{"compound": "La2PdGa3", "space_group": "Fmmm", "method": "DFT (r2SCAN)", "ε2^inter(3 eV)": 9.1, "ε2^inter(5 eV)": 8.8}
{"compound": "BaIn2Bi2", "space_group": "P63/mmc", "method": "r2SCAN+rVV10", "heat of formation [eV atom⁻¹]": -0.52}
{"compound": "Fr2PuBr6", "space_group": "Fm-3m", "method": "r2SCAN+U", "n(Pu 6d) per atom summed over filled states": 2.4, "n(Pu 5f) per atom summed over filled states": 4.9, "centre of gravity of the occupied Pu 5f states with respect to the top of the valence band [eV]": -1.64, "n(Br 4p) per atom summed over filled states": 5.4, "centre of gravity of the occupied Br 4p states with respect to the top of the valence band [eV]": -1.16}
{"compound": "CuIn5Te8", "space_group": "C2", "method": "r2SCAN+rVV10", "B/G": 1.87, "longitudinal sound velocity [km s⁻¹]": 3.00, "shear wave velocity [km s⁻¹]": 1.68, "vm [km s⁻¹]": 1.87, "Debye temperature TD [K]": 172, "lower limit of lattice thermal conductivity [W m-1 K-1]": 0.34}